DFT results

When Al-site Ge (Ge$_\text{Al}$) (next to 9 Al and 3 Mo) in MoAl$_{5}$ (P$\bar{1}$) (1 in every 30 substituted) is calculated with GGA-PBE, the density of states within about 0.4 eV of the Fermi energy is 0.287 states/eV per atom. We ran GGA-PBEsol on a silver chromium disulfide(11$\bar{2}$0) slab (R3m) (slab thickness = 6.9 Å) and found that its ionization potential is 4.81 eV. When lutetium niobate (P2$_{1}$) is calculated with GGA-PBE, the a-axis lattice constant is 5.195 Å, the length of lattice vector b is 5.191 Å, the length of lattice vector c is 5.398 Å, the ρ$_{calc}$ is 7.666 g/cm³, the ⟨d$_{NN}$⟩ is 2.020 Å and the angle between the a and c axes of the conventional cell is 98.95 deg. When Ni substituting for Li (6-fold site) in Li2NbSbO6 (R3) (1 in 8) is calculated with GGA-PBE, the a-axis lattice constant is 5.197 Å, the length of lattice vector c is 13.90 Å, the ⟨d$_{NN}$⟩ (dopant site, 6-fold coordination) is 2.088 Å and the atomic volume change ΔΩ/Ω$_{0}$ is 1.127 %.